Computed values

According to GGA-PBEsol, AuIn₃ (P6₃/mmc) has a formation energy per atom of -0.03 eV atom⁻¹.

According to DFT-LDA, Hf₃Ti₃C₄ (P3m1) (remark: doubtful: it includes the strain energy of another functional's geometry) has a formation energy per atom of -0.74 eV atom⁻¹.

According to MACE-MPA-0 (machine-learned potential), BaIn₂SnO₆ (P4/mmm) has a formation energy per atom of -1.46 eV atom⁻¹.

According to vdW-DF-cx, TaSn₃Se₅Te₃ (Pm) (remark: doubtful: it includes the strain energy of another functional's geometry) has a formation energy per atom of -0.20 eV atom⁻¹.

According to DFT-LDA, MgZnO2 (C2/m) (remark: doubtful: it includes the strain energy of another functional's geometry) has a formation energy per atom of -2.18 eV atom⁻¹.

According to SCAN, W2MoSi6 (I4/mmm) (remark: doubtful: it includes the strain energy of another functional's geometry) has a formation energy per atom of -0.34 eV atom⁻¹.

According to DFT-LDA, Pb₂HfTiO₆ (Pmm2) has a formation energy per atom of -2.82 eV atom⁻¹.

According to revTPSS, Li2TaNbO6 (R3) (remark: doubtful: it includes the strain energy of another functional's geometry) has a formation energy per atom of -2.53 eV atom⁻¹.

According to PBE+rVV10L, Ca₂TiRuO₆ (I4/m) has a formation energy per atom of -2.55 eV atom⁻¹.

According to DFT-LDA, Hf₂CoPd₃Si₄ (C222) (remark: doubtful: it includes the strain energy of another functional's geometry) has a formation energy per atom of -0.74 eV atom⁻¹.

According to GGA-PBEsol, Zn₄SSeTe₂ (Amm2) has a formation energy per atom of -0.52 eV atom⁻¹.

At the PBE+D3(BJ) level, In₂GaAlSe₆ (P-6m2) shows a formation energy per atom of -0.50 eV atom⁻¹.

At the LAK level, ZrSiGe₂ (P3m1) (remark: doubtful: it includes the strain energy of another functional's geometry) shows a formation energy per atom of 0.21 eV atom⁻¹.

According to SevenNet-l3i5 (machine-learned potential), SnGeO₄ (I4₁/a) has a formation energy per atom of -1.51 eV atom⁻¹.

According to GGA-PBE, AuSbTe2 (P3m1) has a formation energy per atom of 0.11 eV atom⁻¹.

At the GGA-PBE level, Sn₄PbGe₃ (P3m1) shows a formation energy per atom of 0.10 eV atom⁻¹.

At the MACE-MPA-0+D3(BJ) (machine-learned potential) level, Y2GaAlN4 (Imma) (Imma order with 62% unlike pairs) shows a formation energy per atom of -1.12 eV atom⁻¹.

At the r2SCAN meta-GGA level, Ge4SnSe5 (R-3m) (remark: doubtful: it includes the strain energy of another functional's geometry) shows a formation energy per atom of -0.18 eV atom⁻¹.

At the r2SCAN meta-GGA level, rubidium hexafluoroarsenate (R-3) shows a formation energy per atom of -2.66 eV atom⁻¹.

At the r2SCAN meta-GGA level, CdSn₂ZnO₄ (Pmm2) (remark: doubtful: it includes the strain energy of another functional's geometry) shows a formation energy per atom of -1.25 eV atom⁻¹.

At the PW91 level, WMoO₆ (P4/n) (remark: doubtful: it includes the strain energy of another functional's geometry) shows a formation energy per atom of -2.09 eV atom⁻¹.

At the PET-MAD-S 1.6 (machine-learned potential) level, Pb₂SSe (Imma) shows a formation energy per atom of -0.69 eV atom⁻¹.

At the GGA-PBE level, ZrSi₃Ge₄ (P3m1) shows a formation energy per atom of 0.16 eV atom⁻¹.

According to SevenNet-l3i5 (machine-learned potential), Sc₂InGaS₆ (P-3m1) has a formation energy per atom of -1.02 eV atom⁻¹.

According to PET-OMat-S (machine-learned potential), LuCuNBr (P3m1) has a formation energy per atom of -1.01 eV atom⁻¹.

At the MACE-MPA-0 (machine-learned potential) level, lithium thioantimonate (I-43m) shows a formation energy per atom of -0.71 eV atom⁻¹.

At the GGA-PBE level, In3NSb2 (I-4m2) shows a formation energy per atom of 0.22 eV atom⁻¹.

At the WC level, lanthanum yttrium oxide (P3m1) shows a formation energy per atom of -3.71 eV atom⁻¹.

According to GGA-PBEsol, Ba₂NbSnO₆ (P4/mmm) has a formation energy per atom of -2.63 eV atom⁻¹.

According to r²SCAN+rVV10, GaBNSb (P3m1) has a formation energy per atom of 0.04 eV atom⁻¹.

At the GGA-PBE level, CuCo₄AlSe₈ (F-43m) shows a formation energy per atom of -0.38 eV atom⁻¹.

According to DFT-LDA, Bi₂SbTe₃ (P3m1) has a formation energy per atom of -0.14 eV atom⁻¹.